SevenNet-0 (machine-learned potential) predicts that trigonal CoNiRu in P3m1, trigonal has a lowest ω_opt(Γ) (< 0 if imaginary) of 77.12 1/cm.
SevenNet-l3i5 (machine-learned potential) predicts that monoclinic Sr2Ag2TiSe5 in C2/m, monoclinic has a lowest ω_opt(Γ) (< 0 if imaginary) of -95.51 1/cm.
PET-MAD-S 1.6+D3(BJ) (machine-learned potential) gives triclinic PN2Cl5 in P1, triclinic a lowest ω_opt(Γ) (< 0 if imaginary) of 38.66 1/cm.
PBEsol gives tetragonal ScPt2Cd in P4/mmm, tetragonal a lowest ω_opt(Γ) (< 0 if imaginary) of 100.1 1/cm.
PBEsol gives SrPbO3 in R-3c a lowest ω_opt(Γ) (< 0 if imaginary) of -94.32 1/cm.
MACE-MPA-0 (machine-learned potential) gives orthorhombic Sc2TaCo2 in Cmmm, orthorhombic a lowest ω_opt(Γ) (< 0 if imaginary) of 36.82 1/cm.
PBEsol gives trigonal Al4Pb in P-3m1, trigonal a lowest ω_opt(Γ) (< 0 if imaginary) of 13.62 1/cm.
PET-OMat-S (machine-learned potential) predicts that MgHf3N in Pm-3m has a lowest ω_opt(Γ) (< 0 if imaginary) of 123.8 1/cm.
PBEsol predicts that tetragonal CeLi2In in P4/mmm, tetragonal has a lowest ω_opt(Γ) (< 0 if imaginary) of 52.18 1/cm.
PBEsol predicts that trigonal Cr4Zn2CAs in P-3m1, trigonal has a lowest ω_opt(Γ) (< 0 if imaginary) of 74.00 1/cm.
PET-OMat-S (machine-learned potential) gives KCrOsO6 in P312 a lowest ω_opt(Γ) (< 0 if imaginary) of 91.32 1/cm.
EAM (force field) gives tetragonal Pd3Co3Pt2Ni2 in P4mm, tetragonal a lowest ω_opt(Γ) (< 0 if imaginary) of 47.25 1/cm.
vdW-DF-cx predicts that cubic Au3PS4 in P-43m, cubic has a lowest ω_opt(Γ) (< 0 if imaginary) of -40.60 1/cm.
PET-MAD-S 1.6 (machine-learned potential) predicts that SrZn5Te6 in C2/m has a lowest ω_opt(Γ) (< 0 if imaginary) of -44.77 1/cm.
PBEsol predicts that orthorhombic NbRu6Si5 in Cmmm, orthorhombic has a lowest ω_opt(Γ) (< 0 if imaginary) of 71.07 1/cm.
MACE-MPA-0 (machine-learned potential) predicts that monoclinic AgNaZn3O4 in Cm, monoclinic has a lowest ω_opt(Γ) (< 0 if imaginary) of 46.13 1/cm.
PET-OMat-S (machine-learned potential) predicts that rhombohedral Mg3CdWO6 in R3m, rhombohedral has a lowest ω_opt(Γ) (< 0 if imaginary) of 44.83 1/cm.
MACE-MPA-0 (machine-learned potential) predicts that tetragonal Al4BP5 in I-4m2, tetragonal has a lowest ω_opt(Γ) (< 0 if imaginary) of 105.5 1/cm.
PET-MAD-S 1.6 (machine-learned potential) gives cubic Ir7Sn in Fm-3m, cubic a lowest ω_opt(Γ) (< 0 if imaginary) of 80.17 1/cm.
PET-OMAD-S (machine-learned potential) gives triclinic P9Se4S2 in P-1, triclinic a lowest ω_opt(Γ) (< 0 if imaginary) of -43.69 1/cm.
LDA gives tetragonal MnFeHfSn2 in I-4m2, tetragonal a lowest ω_opt(Γ) (< 0 if imaginary) of 65.49 1/cm.
HSE06+D3(BJ) gives oxammite (C2H10N2O5) (at 4 gigapascals) a lowest ω_opt(Γ) (< 0 if imaginary) of 72.58 1/cm.
PBEsol predicts that orthorhombic WCu6Al5 in Cmmm, orthorhombic has a lowest ω_opt(Γ) (< 0 if imaginary) of 62.39 1/cm.
PET-OMAD-S+D3(BJ) (machine-learned potential) gives orthorhombic YScAlN3 in Imm2, orthorhombic a lowest ω_opt(Γ) (< 0 if imaginary) of -200.4 1/cm.